When a Zn atom (bonded to 3 O and 1 H; to 4 O without the defect; 1.97 Å from the defect) at an O vacancy holding two H (charge +2; as one H on metal and a hydroxyl; the missing O was bonded to 2 In, 1 Ga and 1 Zn; nearest metals Ga at 1.9 Å, Zn at 2.1 Å, In at 2.3 Å, In at 2.5 Å and Zn at 3.3 Å) in amorphous InGaZnO4 (cooled at 3 K/ps) is calculated with HSE06 on r²SCAN geometries (remark: such values missed their lab check; a learned potential made the glass), the quadrupole coupling C_Q of ⁶⁷Zn is -39.9 MHz.